First-principles data

Task: estimate the r²SCAN+rVV10 result for the reaction O-Ta(NMe2)4* + NH2 → O-Ta(NMe2)3(NMeCH2)* + NH3 (hydrogen abstraction by a radical; following O-H* + Ta(NMe2)5 → O-Ta(NMe2)4* + HNMe2; the grafted Ta is bonded to one O of the surface) on hydroxylated α-cristobalite SiO2(101) (single silanols, 4.9 OH/nm²) (in-plane supercell area of 1.63 nm²).
Answer: highest occupied level of the slab (before the step, relative to vacuum) -5.06 eV, lowest unoccupied level of the slab (before the step, relative to vacuum) -1.26 eV and change in the cell's outward dipole (at the transition state, from the surface before the step) -0.15 e Å